At the r2SCAN+U level, GaCr(HF2)F5 in Pc shows a volume per atom of 11.6 Å³ per atom.
According to r2SCAN+U, Na2Mn3I8 in R-3m has a net magnetic moment μ of 0.00 Bohr magnetons per atom.
According to r2SCAN meta-GGA, CsTlAlF<sub>5</sub> in P-6m2 has a net magnetic moment μ of 0.00 Bohr magnetons per atom.
At the r2SCAN meta-GGA level, ThCuGe in P6<sub>3</sub>/mmc shows a density of 9.77 g/cm^3 and a cohesive energy (E<sub>coh</sub>) of 5.25 eV/atom.
According to r2SCAN+rVV10, Ba<sub>2</sub>P<sub>2</sub>PoS<sub>5</sub> in P-1 has a net magnetic moment μ of 0.00 Bohr magnetons per atom.
According to r2SCAN+rVV10, RbTaS3 in Cmc21 has a density of 4.68 g/cm^3, a signed distance to the hull of all other phases (positive above) of -22 meV/atom and a cohesive energy (E<sub>coh</sub>) of 5.01 eV/atom.
According to DFT (PBE), Sc<sub>5</sub>Al<sub>9</sub>Si<sub>4</sub> in C2/m has a formation energy from the elements of -0.49 eV/atom.
At the r2SCAN+rVV10 level, Rb5Nb4VO15 in P1 shows a density of 4.78 g/cm^3, a signed distance to the hull of all other phases (positive above) of 28 meV/atom and a cohesive energy (E<sub>coh</sub>) of 5.85 eV/atom.
At the r2SCAN+U level, Tl2AgVCl6 in C2/m shows a computed minimum direct band gap of 1.44 eV.
According to r2SCAN+rVV10, Ca<sub>2</sub>FeGaO<sub>5</sub> in Ima2 has a density of 4.33 g/cm^3, a signed distance to the hull of all other phases (positive above) of -4 meV/atom and a cohesive energy (E<sub>coh</sub>) of 5.54 eV/atom.
At the DD-RSH-CAM with spin-orbit coupling level, GaAlGe<sub>2</sub>Te<sub>2</sub> in P2<sub>1</sub>/m shows a computed E<sub>gap</sub> of 1.28 eV.
According to HSE06 hybrid DFT, CsKPt<sub>3</sub>Se<sub>4</sub> in C2/c has a computed minimum direct band gap of 2.25 eV.
According to DFT (PBE), MgTi<sub>3</sub>Ru<sub>2</sub>Pt<sub>2</sub> in P4/nmm has a formation energy from the elements of -0.73 eV/atom.
At the r2SCAN meta-GGA level, Na<sub>5</sub>TlO<sub>4</sub> in P2<sub>1</sub>2<sub>1</sub>2 shows a volume per atom of 14.7 Å³ per atom.
At the r2SCAN meta-GGA level, Sc<sub>2</sub>ZrCl<sub>4</sub> in P2<sub>1</sub>/m shows a net magnetic moment μ of 0.00 Bohr magnetons per atom.
According to r2SCAN meta-GGA, Ti<sub>4</sub>NiCd in P4/mmm has a density of 6.13 g/cm^3, a signed distance to the hull of all other phases (positive above) of 8 meV/atom, a cohesive energy (E<sub>coh</sub>) of 4.25 eV/atom and a DOS at the Fermi level of 0.62 per eV per atom.